Computed values

the reaction Ru(dmbd)(CO)3* → Ru(CH3C(CH2)C(CH2)CH2)(CO)3* + H* on Ru(10-15) precovered with 11.8 H per nm² (1.69 nm² cell, dmbd: 2,3-dimethylbutadiene) was studied in r2SCAN+rVV10//rev-vdW-DF2 (remark: the same calculation in rev-vdW-DF2 missed its lab check on clean surfaces' barriers), where its energy of the transition state relative to the gas-phase reactant equals -1.86 eV.

the reaction NiCp(NO)* → Ni(cyclo[CCHCHCHCH])(NO)* + H* on Al/Ni-terminated NiAl(110) precovered with 10.7 H per nm² (simulation cell of 0.94 nm² in the surface plane) was studied in rev-vdW-DF2 (remark: this method missed its lab check on clean surfaces' barriers; the barrier may be too high, as the path starts above the reactants' lowest state; the layer rearranges into a higher form than its reference, and a lower one may exist), where its energy of the transition state relative to the gas-phase reactant equals 0.31 eV and its energy of the transition state less that on the clean surface, both relative to the gas equals 0.87 eV.